Simulation summary

Q: What does r2SCAN meta-GGA give for BaSr2Hf3O9 [P4/mmm] (remark: doubtful)?
A: The hole mass (harmonic mean over directions) is 1.312 m_e.